Simulation summary

TiTe<sub>2</sub>, nanosheet, with the lattice vectors of MoTe<sub>2</sub> by DFT-PBEsol → near-Fermi-level density of states (DOS, window half-width ≈ 0.4 eV) 0.565 states/eV per atom
Ba2La2MnO6 [I4/mmm] by PW91 (remark: doubtful) → near-Fermi-level density of states (DOS, window half-width ≈ 0.4 eV) 0.190 states/eV per atom, spin polarisation of the electronic states near the Fermi level -25.14 %
LiC12 [P6/mmm] by DFT (LDA) → near-Fermi-level density of states (DOS, window half-width ≈ 0.4 eV) 0.128 states/eV per atom
YBCO (YBa2Cu3O7), +1% biaxial strain in the (001) plane, other dimensions held by DFT (r2SCAN) → near-Fermi-level density of states (DOS, window half-width ≈ 0.4 eV) 0.264 states/eV per atom, strain energy E<sub>s</sub> 3.023 meV/atom, mean biaxial stress (tension positive) 3.595 GPa